Computed values

1. ReRh2 [Cmcm], at 5 GPa: DFT (r2SCAN) longest distance from Rh to its first shell of neighbours 2.750 Å, change in volume -1.435 %
2. ordered BeCdSe$_{1.5}$Te$_{0.5}$ [Pm]: DFT (r2SCAN) formation energy -0.6 eV/atom